1. rutile GeO2 in P42/mnm, Fe on Ge's site, in its lowest form at each charge: HSE06 hybrid DFT (remark: the supercell may bias an open shell's anisotropy; not checked against measurements) (0/-1) charge transition level above the VBM at -1.5% hydrostatic volume change 1.456 eV, (0/-1) charge transition level above the VBM at +1.5% hydrostatic volume change 1.150 eV, CTL (0/-1) referenced to the valence band edge, -2% in-plane biaxial strain on (001) 1.598 eV, CTL (0/-1) referenced to the valence band edge, +2% in-plane biaxial strain on (001) 1.060 eV, defect level E(0/-1) − Ev, uniaxially stressed along [100] to -1% strain 1.343 eV, defect level E(0/-1) − Ev, uniaxially stressed along [100] to +1% strain 1.269 eV